Simulation summary

[vdW-DF3-opt1] Hf2GaN [R3m]: density of states within about 0.2 eV of the Fermi level = 0.361 states/eV per atom, mean Fermi velocity = 4.954 10⁵ m/s
[HSE06] (110)-oriented CrCo5Ga4 surface [P4/mmm], 8.0 Å film: net magnetic moment = 0.89 μB/atom
[PBEsol] A15 Fe [Pm-3n], neutral V(Fe) defect (14-fold site), 32-atom cell: density of states within about 0.4 eV of the Fermi level = 1.407 states/eV per atom, spin polarisation near the Fermi level = 33.96 %, net spin moment of the cell = 64.37 μB, largest spin moment on one atom = 2.643 μB
[r2SCAN] AlBNSb [P3m1]: lattice constant a = 3.411 Å, lattice constant c = 5.762 Å, density = 4.964 g/cm³, mean distance to the nearest neighbour = 1.858 Å, mean distance from Sb to its 3 nearest neighbours = 2.224 Å
[HSE06] (110)-oriented Y4PtIn3 surface [P4/mmm], 10.0 Å film: work function = 3.42 eV
[r2SCAN] Hf2Cr3Mn [R-3m]: lattice constant a = 4.961 Å, lattice constant c = 12.16 Å
[SevenNet-l3i5 (machine-learned potential)] ordered Mg0.25Cd0.25Zn0.5O [I-4], N(O) defect, 1 in 16: substitution energy = 4.42 eV
[PBEsol] BaSr2LaRuZnO8 [Amm2]: formation energy = -2.38 eV/atom
[HSE06] (001)-oriented HfTiGe surface [I4/mmm], 7.4 Å film (remark: doubtful: it includes the strain energy of another functional's geometry): surface energy = 1.89 J/m2
[SevenNet-0 (machine-learned potential)] ScSeS [P-1]: lowest optical phonon at the zone centre (negative if imaginary) = 73.38 cm⁻¹
[HSE06] (11-20)-oriented V3WAl2C2 surface [P3m1], 4.4 Å film (remark: doubtful: it includes the strain energy of another functional's geometry): surface energy = 2.73 J/m2
[PET-OMat-S (machine-learned potential)] NiAu2Zn3 [P4/mmm]: elastic constant C44 = 46.97 GPa, Poisson's ratio (Hill average) = 0.403
[PBEsol] (110)-oriented Ni3Cu surface [P4/mmm], 7.0 Å film: surface energy = 2.49 J/m2
[HSE06] SrZnF5 [C2/c], K(Sr) defect, 1 in 4 (remark: doubtful: the average over energy may be far from the value at the Fermi level itself, and can even change the other way): density of states within about 0.4 eV of the Fermi level = 0.386 states/eV per atom
[r2SCAN] AuCu2Sn [Amm2], Li(Cu) defect (site 2 of 3), 12.5% Li: density of states within about 0.4 eV of the Fermi level = 0.275 states/eV per atom
[r2SCAN+D3(BJ)] TiAsS4 [P2/m]: lattice constant a = 5.736 Å, lattice constant b = 3.403 Å, lattice constant c = 6.095 Å, density = 3.504 g/cm³, mean distance to the nearest neighbour = 2.427 Å, β of the conventional cell = 90.53 °
[r2SCAN+rVV10] (100)-oriented HfCo4Ge6 surface [I-42m], 9.2 Å film: work function = 4.59 eV
[PBEsol] Mn3Co7Pt2 [Pm], Ni(Co) defect (site 2 of 4), 1 in 14 (remark: doubtful): density of states within about 0.4 eV of the Fermi level = 1.328 states/eV per atom, spin polarisation near the Fermi level = 50.37 %, net spin moment of the cell = 5.752 μB, largest spin moment on one atom = 2.848 μB
[WC] Y3O [R-3c]: density of states within about 0.4 eV of the Fermi level = 1.089 states/eV per atom
[r2SCAN+SOC] HfTi2Te6 [P-31m], 2D form, 4 layers: work function = 4.91 eV
[MACE-MPA-0+D3(BJ) (machine-learned potential)] Ba4AsBr5 [Immm]: lowest optical phonon at the zone centre (negative if imaginary) = 20.41 cm⁻¹
[r2SCAN+D3(BJ)] InGa5Se2S4 [Cm], Te(Se) defect (site 2 of 2), 1 in 6: substitution energy = 0.72 eV
[r2SCAN] ordered PbSe0.5Te0.5 [C2/m], Sb(Pb) defect (site 2 of 2), 1 in 18 (remark: doubtful: the cells may differ in a second way, such as a distortion that only some of them made, so their differences needn't come from the stated change): lattice constant a = 7.759 Å, lattice constant b = 13.49 Å, lattice constant c = 7.909 Å, mean distance from the doped site to its 6 nearest neighbours = 3.113 Å, change in volume per atom = 0.816 %
[r2SCAN+SOC] (001)-oriented Li2CuSn2 surface [I41/amd], 9.6 Å film: work function = 3.86 eV
[HSE06] PbClBr [Pnma], In(Pb) defect, 1 in 8: calculated widest gap near the Fermi level = 1.573 eV, calculated gap between filled and empty levels = 1.156 eV, net spin moment of the cell = 1 μB, largest spin moment on one atom = 0.376 μB
[HSE06] Li2AgInCl6 [R3], neutral In interstitial, 30-atom cell: calculated widest gap near the Fermi level = 1.127 eV, calculated gap between filled and empty levels = 0.000 eV
[HISS] Ca2Pt2In [C2/c]: calculated band gap = 0.00 eV
[PBEsol] Nb2Mn3Pt [R-3m], Zn substituting for Pt, 1 in 4: substitution energy = 0.98 eV
[HSE06] Fe5Co3B8 [Cm], Pt(Co) defect (site 1 of 2), 1 in 6 (remark: doubtful: it includes the strain energy of another functional's geometry): substitution energy = 0.12 eV
[MS-PBEl] HfZr2AuN [P4/mmm]: volume = 17.3 Å³/atom
[HSEsol] ordered Ga0.2Al0.8As0.2Sb0.8 [Imm2]: calculated smallest direct gap = 1.234 eV, hole mass (harmonic mean over directions) = 0.194 m_e
[HSEsol] NaP, (001) film, about 10 Å thick: electron affinity = 1.23 eV